HSE06-D3(BJ)//r2SCAN+rVV10 gives the reaction Ga(CH3)2* + H* → GaCH3* + CH4(g) (elimination from an adsorbed fragment; the group's CH3 leaves with the other site's H) at two bonded surface atoms (Ge-Ga(CH3)2 and Ge-H) on otherwise H-passivated Si(110) surface (simulation box cross-sectional area: 1.25 nm2) (remark: not checked against measurements) a reaction energy ΔE with the products at infinite separation of 0.76 eV, a reaction energy to separated products at the most favourable site found of 0.68 eV, a reaction energy with the products still adsorbed of 0.58 eV and an energy cost of releasing the product molecule from the surface into the gas phase of 0.18 eV.
RPBE//rev-vdW-DF2 gives CH₂CHCCH* → CH₂CHCC* + H* on the Al-terminated Ni₂Al₃(101̄1) surface (remark: not checked against measurements) a surface reaction energy ΔE, each adsorbate in its own cell of 0.42 eV.
rev-vdW-DF2 gives the reaction N2H4* → NH2NH* + H* on Ir(111) precovered with 7.8 Cl per nm² (1.03 nm² cell) (remark: not checked against measurements; the layer rearranges into a higher form than its reference, and a lower one may exist; the search may have missed a lower arrangement of the layer) a surface reaction energy ΔE, each adsorbate in its own cell of 0.82 eV.
RPBE//r2SCAN+rVV10 gives the etch step *GaCl2 + *N + HF(g) + HF(g) → *GaCl2-F + *N-H + HF(g), where F is shared with Ga and Ga (HF splitting its H-F bond over GaCl2 and N, with a second HF as the proton's relay) on GaN(0001), with three Cl for every four top Ga atoms (1.05 nm² cell) (remark: not checked against measurements; other bonds change too; the polar slab has an unscreened field) an overall reaction energy at the most favorable site found, separated reactants to separated products of 1.21 eV.
optB88-vdW//rev-vdW-DF2 gives the formation of Mo* and cyclo[CCHCHCHCHCH]* from Mo(cyclo[CCHCHCHCHCH])* on the Mo₅Si₃(110) surface terminated by Si atoms (remark: this method puts whole depositions too far uphill) a surface reaction energy ΔE, each adsorbate in its own cell of 1.28 eV.
optB88-vdW//rev-vdW-DF2 predicts that the reaction SiH₄* → SiH₃* + H* on Ni/Si-terminated NiSi(111) precovered with 1.9 (EtCp) per nm² (slab area 1.54 × 10⁻¹⁴ cm² per cell) (remark: not checked against measurements; an adsorbed state may be short-lived) has a surface reaction energy ΔE, each adsorbate in its own cell of -1.15 eV.
rev-vdW-DF2 gives the splitting of surface-bound WOF into adsorbed WF and one oxygen adatom on the silicon-terminated (112) face of tetragonal WSi₂ precovered with 9.6 fluorine atoms per square nanometer (slab area 1.24 × 10⁻¹⁴ cm² per cell) (remark: this method puts whole depositions too far uphill; the surface itself rearranges; the layer rearranges into a higher form than its reference, and a lower one may exist; may include a further rebuilding of the surface) a surface reaction energy ΔE, each adsorbate in its own cell of 0.19 eV.
rev-vdW-DF2 predicts that the reaction CH2C(CH2)NH2* → CH2C(CH2)NH* + H* on Al-terminated NiAl(100) (remark: not checked against measurements) has a surface reaction energy ΔE, each adsorbate in its own cell of -1.07 eV.
r2SCAN+rVV10//rev-vdW-DF2 gives the SiBr₂* → SiBr* + Br* elementary reaction on Si-terminated ZrSi₂ ((021) facet, axes c < a < b) (remark: not checked against measurements) a surface reaction energy ΔE, each adsorbate in its own cell of -1.02 eV.
r2SCAN+rVV10//rev-vdW-DF2 predicts that Al(N(CH₃)₂)2(EtCp)(ads) → Al(N(CH₃)₂)2(ads) + EtCp(ads) on RuAl(110) with mixed Al/Ru termination (remark: this method puts whole depositions too far uphill; an adsorbate's ring lies on the surface, and has nearly left its metal; the slab's lower magnetic state isn't used) has a surface reaction energy ΔE, each adsorbate in its own cell of 0.06 eV.
rev-vdW-DF2 on r2SCAN+rVV10 geometries gives the reaction Zn-O + HBr → Zn-Br + H-O of one molecule with one Zn-O bond in amorphous InGaZnO4 (at one 1.97 Å bond picked for a low product, with the attacked Zn bonded to 4 O, and the leaving O to 2 Zn and 2 In at angles of 84°, 113° and 166° to the bond) (remark: the same calculation in r2SCAN+rVV10 missed its lab check on reaction energies; a learned potential made the glass; other bonds change too; the search is unsure in glasses with a metal; the molecule falls apart with no barrier; the attacked bond doesn't fully break) a reaction energy ΔE referenced to the isolated molecule and the bare glass, negative if favorable of -0.65 eV.
rev-vdW-DF2 predicts that the reaction SiH3CH3* → CH3* + SiH3* on Si-terminated TaSi2(10-12) precovered with 6.5 I per nm² (1.53 nm² cell) (remark: not checked against measurements; the surface itself rearranges; an adsorbed state may be short-lived; the layer rearranges into a higher form than its reference, and a lower one may exist; the search may have missed a lower arrangement of the layer) has a surface reaction energy ΔE, each adsorbate in its own cell of 1.41 eV.
RPBE//r2SCAN+rVV10 predicts that the etch step *AsH2 + *AsH → *As + AsH3(g) (AsH3 forming from AsH2 and a neighbouring AsH; once the site has reacted with 3 HBr) on adsorbate-free GaAs(110) (simulation box with 1.35 nm² in-plane area) (remark: not checked against measurements; the initial surface may have a lower form; the product's form varies between like surfaces) has an energy of reaction to form the isolated products of 0.63 eV and a ΔE_rxn to the adsorbed (pre-desorption) products of 0.36 eV.
r2SCAN on r2SCAN+rVV10 geometries gives the reaction Si-O + HF → Si-F + H-O of one molecule with one Si-O bond in amorphous Y2Si2O7 (at one 1.57 Å bond picked for a low transition state, with the attacked Si bonded to 4 O, and the leaving O to 1 Si and 2 Y at angles of 125° and 140° to the bond) (remark: the same calculation in r2SCAN+rVV10 missed its lab check on reaction energies; a learned potential made the glass; other bonds change too; the search is unsure in glasses with a metal; the attacked bond doesn't fully break) a reaction energy ΔE referenced to the isolated molecule and the bare glass, negative if favorable of -0.26 eV.
PBE0-D3(BJ) on r2SCAN+rVV10 geometries predicts that the reaction Ca-O + H2 → Ca-H + H-O of one molecule with one Ca-O bond in CaMgSi₂O₆ in non-crystalline form (a single representative Ca–O bond, 2.47 Å, whose attacked Ca has 5 O nearest neighbours and whose leaving O has 1 Si, 2 Mg and 1 Ca at angles of 92°, 97° and 117° to it) (remark: the same calculation in r2SCAN+rVV10 missed its lab check on reaction energies; a learned potential made the glass; other bonds change too; the search is unsure in glasses with a metal; includes a lasting rearrangement of the glass) has a reaction energy ΔE referenced to the isolated molecule and the bare glass, negative if favorable of 2.09 eV.
rev-vdW-DF2 gives H loss from CH₃CH₂C* to give CH₃CHC* and H* on the Si-terminated (210) facet of HfSi (axis convention b < c < a) (remark: not checked against measurements) a surface reaction energy ΔE, each adsorbate in its own cell of 0.14 eV.